Computed values

crystal  symmetry  case  theory  remark  result
Gd-doped polar orthorhombic ZrO2 (Pca2₁) with Gd on 12.5% of cation sites and charge-compensating vacancies on 3.12% of O sites  -  in-plane cell vectors of the polar phase's (001) plane scaled by -2% biaxial strain, own orientation of lowest energy, one special quasi-random Zr28Gd4O62 cell  r²SCAN+rVV10  not checked against measurements  shortest pseudocubic lattice parameter 5.008 Å; intermediate-length cell edge in the pseudocubic setting 5.187 Å; max(apc, bpc, cpc) 5.333 Å
the aqueous cleavage of the Ti-O bond of Ti(OH)3-OTi(OH)3 (a cluster model of TiO2) by HF with H3O⁺  -  3 further explicit waters, etchant at 1 mol/L, its parts already together, a path on which the metal first binds the new group  ωB97M-V/SMD//B3LYP-D4  this method missed its lab check; no saddle was found, so a constrained structure stands in for it; includes the metal's uptake of water; the metal may hold too few waters; forms with a further bridge, which can be much lower, were left out  Gibbs free energy of TS2 (Ti–O bond cleavage) relative to the separated reactants at 25 °C -33.7 kJ/mol
NiSi  Pnma  free-standing (001) slab, 1.11 nm thick,, 16 atomic planes, both sides ending in Si 0.59 Å above the adjacent Ni plane as cut, ordered Cl overlayer adsorbed on the upper side at 5.9 atoms nm⁻², current in the [100] direction at 300 K  PBEsol on rescaled r²SCAN geometries  not checked against measurements  Sharvin conductance per unit width with EF shifted by -0.2 eV 5.59 G₀/nm; Sharvin conductance per unit width with EF shifted by -0.1 eV 5.98 G₀/nm; Sharvin conductance per unit width with EF shifted by +0.1 eV 6.74 G₀/nm; Sharvin conductance per unit width with EF shifted by +0.2 eV 7.00 G₀/nm
interstitial H near the interface of Si3N4 on the polar faces of GaN  -  2.3 Å into the GaN from interface 1, the Ga face, (0001), of GaN against Si3N4, bonded to 1 N at charge +1, bonded to 2 Ga at charge -1  HSE06  one site in one model  net spin moment of the cell at charge -1 0.00 μ_B; minimum bond length at the H atom (H–Ga bond), charge state -1 1.698 Å; IAO charge of the H atom, charge state -1 -0.23 e
gas-phase dissociative ionization e⁻ + BMe3(PMe3) → BMe2(PMe3) + CH3⁺ + 2 e⁻  -  -  r²SCAN-D4//ωB97X-D3(BJ)  not checked against measurements  thermochemical reaction threshold ΔE(0 K) 13.39 eV
bare Co(0001) substrate  -  ordered monolayer of the phosphonic acid C7H9O3P (R-PO(OH)2 → RPO3H* + ½ H2, R = benzyl), grafting density 4.76 molecules/nm², 2 per simulation cell  rev-vdW-DF2  not checked against measurements  reaction energy per molecule relative to the uncoated surface and gas-phase molecules (negative = favorable) -2.16 eV; reaction energy per unit area relative to the uncoated surface and gas-phase molecules (negative = favorable) -10.3 eV/nm²; work function of the bare surface 5.23 eV
C  Fd-3m  Si–vacancy pair (Si(C)–V(C)), charge -1, spin 1/2, about C2h symmetry, nucleus: Si with 6 C at 1.95 to 1.98 Å, part of the defect, 1.98 Å from the atom with the most spin  PBEsol on HSE06 geometries  -  atomic spin population (Voronoi partitioning) 0.036 electrons
amorphous In-Ga oxide (In:Ga = 1:2)  -  Ga atom (bonded to 4 O; 3.99 Å from the defect) at interstitial H (charge -1; as a hydroxyl; nearest metals Ga at 2.4 Å, In at 2.6 Å, Ga at 2.7 Å, Ga at 2.8 Å and Ga at 3.1 Å)  r2SCAN  not checked against measurements; a learned potential made the glass; metals trap two of the electrons, and in HSE06 such forms are almost never as stable as charge +1; includes a lasting rearrangement of the glass; without the cell's charged background, about 0.2 eV higher per unit of positive charge; with the core hole its sign may differ  initial-state chemical shift of the Ga 1s binding energy from its mean in the defect-free film 0.20 eV; initial-state chemical shift of the Ga 1s XPS binding energy from the same atom's defect-free value 0.05 eV
the reaction AlH(CH3)2* → AlH(CH3)* + CH3* on Al-terminated θ-CuAl2(001) precovered with 9.6 Cl per nm²  -  1.46 nm² cell  harmonic transition-state theory on optB88-vdW//rev-vdW-DF2  the same calculation in rev-vdW-DF2 missed its lab check on clean surfaces' barriers; the layer has a lower arrangement that the search missed; the barrier may be too high, as the path starts above the reactants' lowest state; the surface itself rearranges; the layer rearranges into a higher form than its reference, and a lower one may exist; may include a further rebuilding of the surface; any barrier to entering the layer is left out  log10(sr) at 300 °C, with sr the reactive sticking coefficient without blocking by the layer -6.3
amorphous indium-zinc oxide (1:3 In:Zn)  -  In atom (neighbours O at 2.09, 2.12, 2.22 and 2.31 Å; H at 1.75 Å; nearest metal In at 3.13 Å; 1.75 Å from the defect) at an O vacancy holding two H (charge +2; as one H on metal and a hydroxyl; the missing O was bonded to 3 In and 1 Zn; nearest metals Zn at 1.7 Å, In at 2.0 Å, In at 2.6 Å, In at 3.0 Å and In at 3.6 Å)  LAK on r²SCAN geometries  such values missed their lab check, which had only other elements; a learned potential made the glass  ¹¹⁵In nuclear quadrupole coupling constant (C_Q) -257 MHz; quadrupolar asymmetry 0.78
bilayer of a-Al2O3 on top of a-InGaZnO4  -  O atom (bonded to 1 Al at 1.81 Å and 2 Ga at 1.88 to 1.94 Å; 4.5 Å from the defect's centre; 0.1 Å into the amorphous Al2O3 from the interface) at an O vacancy (charge +2; 0.2 Å into the amorphous InGaZnO4 from the interface) in a stack  HSE06 ΔSCF  atoms' shifts narrowly missed their lab check; one small model of the interface; includes a wider rearrangement of the stack; not converged with the cell's size  oxygen 1s binding energy minus its average over the interior of the amorphous Al2O3 lacking the defect 0.73 eV
bare tetragonal SrTiO3(001), TiO2-ended  -  ordered monolayer of the alcohol C8H18O (R-OH → RO* + H*, R = octyl, H* on a surface anion), grafting density 3.3 molecules/nm², 1 per simulation cell  r²SCAN+rVV10 on rev-vdW-DF2 geometries  this kind of calculation missed its lab check; such changes were mostly too negative  work function change upon coating (vacuum level shift, no band bending) -0.57 eV
Fe bulk  Im-3m  etch reaction Fe(s) + 2 HCl(g) + pyridine(g) → FeCl2(py)(g) + H2(g) (py = pyridine)  r²SCAN+rVV10  -  overall reaction energy, normalized per atom removed -0.90 eV
splitting of the Si–Si bond of the Si model cluster SiH3-SiH3 on reaction with the HF2⁻ anion under aqueous conditions  -  etchant 1 mol dm⁻³, 1 additional explicit solvent water, associative mechanism  ωB97M-V/SMD//B3LYP-D4  this method missed its lab check; with so few waters the barrier may be far off  gas-phase electronic contribution to the activation free energy at 25 °C 7.8 kJ/mol; continuum solvation contribution to the Gibbs energy of activation at 25 °C 57.9 kJ/mol; vibrational zero-point term in the activation Gibbs energy at T = 25 °C -11.3 kJ/mol; thermal enthalpy term ΔH‡_therm of the Gibbs energy of activation at 25 °C 1.7 kJ/mol; entropy term (-TΔS) of the free energy barrier at 25 °C 39.0 kJ/mol
Pd2Si  P-62m  Li incorporated on the Si sublattice (Li(Si)), lowest-energy inequivalent site  r2SCAN  not checked against measurements  defect formation energy of dissolved Li, chemical potentials fixed by bulk Li and bulk Si 0.64 eV
wurtzite-type Al0.67Sc0.33N doped with zinc on 4.17% of the cation sites and oxygen on 4.17% of the anion sites  -  zero stress, one Al30Sc16Zn2N46O2 SQS supercell, coherent switching path through the planar layered-hexagonal structure  PBEsol  the same calculation in r2SCAN+rVV10 missed its lab check; real films switch at far lower fields  intrinsic Ec from the steepest slope of the path (forward) 8.7 MV/cm; homogeneous-switching coercive field from the path's steepest slope, backward 8.8 MV/cm
ZrHfO4  Pc  Y-Y pair (Y(Zr)–Y(Zr)), polar orthorhombic phase, Hf and Zr in alternate (001) planes, charge -1, spin 1/2, about C1 symmetry, nucleus: Zr with 7 O at 1.98 to 2.27 Å, 3.09 Å from the atom with the most spin  HSE06  this charge is never the stable one  ⁹¹Zr quadrupole coupling constant CQ 26.6 MHz; η_EFG 0.65; atomic spin population (Voronoi partitioning) -0.006 electrons; local s-channel spin population (PAW-sphere projection) -0.001 electrons; d contribution to the site's PAW-sphere spin magnetisation -0.004 electrons
short-circuited Ru(0001)/ZrO2(111)/Ru(0001) capacitor with a polar Pca2_1 film  -  6 cation planes thick, hcp Ru strained to fit the film, abrupt single-domain model, polarization counted from cubic fluorite, with 1 O added for each outermost cation at its top interface, polarized toward the top interface, planes counted from the interface that the polarization points away from  r²SCAN+rVV10  not checked against measurements  LDOS at EF (cation plane 1) 0.074 per eV per cation; LDOS at EF (cation plane 2) 0.0039 per eV per cation; LDOS at EF (cation plane 3) 0.00018 per eV per cation; LDOS at EF (cation plane 4) 5.4e-05 per eV per cation; LDOS at EF (cation plane 5) 0.00069 per eV per cation; LDOS at EF (cation plane 6) 0.014 per eV per cation
Pca2_1 HfO2 (011) slab in vacuum (8 cation layers)  -  P along [001], double-sided H2O adsorption (1 per face) with 1 H⁺ removed at P+ and re-adsorbed at P−, all per 37 Å² cell  r²SCAN on r²SCAN+rVV10 geometries  not checked against measurements; the bare film is only metastable  cumulative H2O adsorption energy per cell on the initially bare film (negative if energetically favoured) -4.621 eV
GaAlAs2 (P-4m2) with a substitutional Si concentration of 3.4×10²⁰/cm³ (3.12% of Al lattice sites)  -  ordered alloy supercell, periodic charge-neutral doping, pristine r2SCAN lattice constants  r2SCAN  not checked against measurements  change in the Fermi level's height above the CBM on including SOC (rigid bands of the undoped host filled with as many electrons) -0.001 eV
Pb diffusion along the coincidence interface of Rh(111) with Al-terminated α-Al2O3(0001)  -  matched at 3:1 surface cells, rotated by 30°, Al2O3 strained by -2.2% and -2.2%  r2SCAN  this method missed its lab check; an idealized interface; the cell's two interfaces act on each other across the thin layer  ΔE for moving the solute from its most stable bulk Rh site to the segregation site (negative = downhill) -1.23 eV
ZrSSe (S-Zr-Se from the bottom) on HfSe2 bilayer sliding from AbC AcB to AbC BaC stacking  -  site letters run upward, cations lowercase and anions uppercase, layers constrained to equal in-plane lattice constants  LDA  not checked against measurements; rough, as the gap is nearly or fully closed  electrostatic potential step change (top − bottom, in vacuum) -139.8 mV; reversible 2D polarisation P⊥ (half the absolute change in perpendicular dipole moment per unit area) 0.619 pC/m; Eb for sliding out of AbC BaC stacking 13.64 meV per unit cell; energy barrier per unit area for interlayer sliding away from AbC BaC stacking 1.172 meV/Å^2; Eb for sliding out of AbC AcB stacking 8.28 meV per unit cell; peak interlayer shear stress out of AbC BaC stacking 253 MPa
amorphous indium-gallium oxide (1:5 In:Ga)  -  O atom (bonded to 1 In and 2 Ga at 1.83 to 2.12 Å) (the lower in coupling of 2 such), quenched structure 7, no defects  LAK on r²SCAN geometries  such values missed their lab check; a learned potential made the glass  ¹⁷O quadrupolar coupling constant C_Q 4.74 MHz
Ge-for-Ta substitution in amorphous Ir45Ta55  -  averaged over the different sites  RPBE on r²SCAN geometries  not checked against measurements; a learned potential made the glass; only 2 sites gave a value  energy of substitution with Ge and Ta chemical potentials taken from the bulk elements 0.10 eV